{"formula": "Zr2CoIrSb2", "sg": "Pm", "case": "193Ir Mössbauer spectrum", "xc": "r2SCAN", "average isomer shift relative to Ir metal [mm/s]": 0.42}
{"formula": "AgCuZr2", "sg": "Pmma", "xc": "r2SCAN", "density of states at the Fermi level [per eV per atom]": 0.58}